AgBi3As2Te2 (P-4m2, #115) by LDA (remark: doubtful: it includes the strain energy of another functional's geometry) => ΔH_f 0.20 eV per atom
lanthanum manganese iron oxide (La2MnFeO6) (R-3, #148) by LDA (remark: doubtful: it includes the strain energy of another functional's geometry) => ΔH_f -2.69 eV per atom